Calculations on the reaction Ru(PhEt)(chd)* → Ru(chd)* + PhEt* on Ru(10-15) precovered with 11.8 H per nm² (1.69 nm² cell, PhEt: ethylbenzene, chd: 1,3-cyclohexadiene) with r2SCAN+rVV10//rev-vdW-DF2 (remark: the same calculation in rev-vdW-DF2 missed its lab check on clean surfaces' barriers; the barrier may be too high, as the path starts above the reactants' lowest state; any barrier to entering the layer is left out) yield an energy of the activated complex relative to the reactant in the gas phase of -3.92 eV.
With RPBE//rev-vdW-DF2, we obtain for the reaction Mo(CH2CHCH2)Cp(CO)2* → MoCp(CO)2* + CH2CHCH2* on Mo(110) precovered with 11.4 O per nm² (1.75 nm² cell) (remark: the layer has a lower arrangement that the search missed; the layer rearranges into a higher form than its reference, and a lower one may exist) an energy of the activated complex relative to the reactant in the gas phase of 2.30 eV.
Calculations on the reaction Rh(Me-amd)(CO)2* → Rh(Me-amd)(CO)* + CO* on Rh(111) precovered with 10.2 Si per nm² (1.57 nm² cell, Me-amd: N,N'-dimethylacetamidinate) with rev-vdW-DF2 (remark: this method missed its lab check on clean surfaces' barriers; the barrier may be too high, as the path starts above the reactants' lowest state) yield an energy of the activated complex relative to the reactant in the gas phase of -2.51 eV.